Crystal  Space group  Theory  Remark  Enthalpy of mixing ΔH_mix from the P4/mmm end members UWN₄ and UMoN₄ [meV/atom]
tetragonal U₂MoWN₈  I4/mmm  PBEsol+SOC  doubtful: the cell and its end members may not have kept one structure  -1.079